| crystal | space group | system | theory | remark | result |
|---|---|---|---|---|---|
| reaction Co(acac)3* → Co(acac)2* + acac* on Si-terminated CoSi2(111) precovered with 2.0 acac per nm² | - | 1.49 nm² cell, acac: acetylacetonate | harmonic transition-state theory on rev-vdW-DF2 | this method missed its lab check on clean surfaces' barriers; the surface itself rearranges; a lower path may have been missed; DFT didn't follow the whole path; may be too fast, as any rise to the separated fragments isn't counted | base-10 logarithm of the forward reaction rate constant in s⁻¹ at 200 °C -6.0; base-10 logarithm of the forward reaction rate constant in s⁻¹ at 300 °C -3.2; base-10 logarithm of the forward reaction rate constant in s⁻¹ at 400 °C -1.2; log10 of the reactive sticking probability at 300 °C, assuming no blocking by the layer -14.6 |
| a bilayer of SnSSe (S-Sn-Se from the bottom) on SnSe2 sliding from AbC AcB to AbC BaC stacking | - | sites lettered from the bottom, anions in capitals, strained to a common lattice | HSE06-D3(BJ) on r2SCAN+rVV10 geometries | not checked against measurements | change in the electrostatic potential rise from the vacuum below to the vacuum above -33.7 mV; switchable P_2D (half the absolute change in vertical dipole per area) 0.149 pC/m |
| cubic Ta | Im-3m | randomly distributed substitutional I on Ta sites, 6.0 per 100 lattice sites | DFT-PBEsol | - | volumetric mass density 16.6 g cm⁻³; relative volume difference from the pristine crystal with the same number of sites (uncertain by 0.5 percentage points or more) 1.6 % |
| monoclinic HfO2 | - | Sn–Lu complex (Sn_Hf–Lu_Hf), charge +1, spin 1, about C1 symmetry, nucleus: O with 3 Hf at 2.14 to 2.21 Å and 1 O at 2.26 Å, 4.52 Å from the atom with the most spin | DFT-HSE06 | - | p contribution to the site's PAW-sphere spin magnetisation 0.507 electrons |
| amorphous In-Ga-Zn oxide (In:Ga:Zn = 2:3:1) | - | O atom (neighbours Ga at 1.86 Å (which has 3 O), Ga at 1.87 Å (4 O), In at 2.18 Å (5 O); 2.92 Å from the defect) at an O vacancy with one H 2.3 Å away (charge 0; as H on metal; the missing O was bonded to 2 Ga and 1 Zn; the metals nearest to the vacant site are Ga at 1.6 Å, Zn at 2.6 Å, Ga at 2.9 Å, Zn at 3.4 Å and Ga at 3.4 Å) | LAK on r2SCAN geometries | not checked against measurements; a learned potential made the glass; this form is never the stable one in HSE06 | A_iso(¹⁷O) -84.0 MHz; ¹⁷O HFC tensor principal value of least magnitude -73.0 MHz; oxygen-17 principal hyperfine parameter A of intermediate magnitude -74.0 MHz; largest-magnitude ¹⁷O A-tensor principal component -106 MHz |
| gas-phase abstraction Ru(dmbd)(CO)3 + O → Ru(CH3C(CH2)C(CH2)CH2)(CO)3 + OH | - | dmbd: 2,3-dimethylbutadiene | ωB97X-D3(BJ) | - | d(C-H) for the reacting bond of reactant 1 1.10 Å; Mayer bond order of the reacting C-H bond in the first reactant 0.96; Ru Hirshfeld charge (first reactant) 0.29 e; C Hirshfeld charge (reaction site, first reactant) -0.11 e |
| amorphous InGaZnO4 of low density (5.24 g/cm³) | - | H atom (neighbours Zn at 1.60 Å (which has 3 O); nearest O at 2.89 and 2.90 Å) at an O vacancy with one H 2.8 Å away (charge -1; as H on metal; the missing O was bonded to 2 Ga and 2 Zn; the metals nearest to the vacant site are Ga at 1.5 Å, Ga at 1.6 Å, Zn at 2.5 Å, Zn at 2.8 Å and Ga at 3.6 Å) | DFT-r2SCAN | such values missed their lab check, which had only other elements; a learned potential made the glass; metals trap two of the electrons, and in HSE06 such forms are almost never as stable as charge +1 | ²H QCC (C_Q) 0.060 MHz; EFG tensor asymmetry 0.05 |
| CH3OH(a) → CH2OH(a) + H(a) on the Al-terminated (10-11) face of Ni2Al3 | - | - | RPBE//rev-vdW-DF2 | - | activation energy (E_a) relative to the adsorbed reactant state 1.51 eV; transition-state energy relative to the gas-phase reactant 1.05 eV |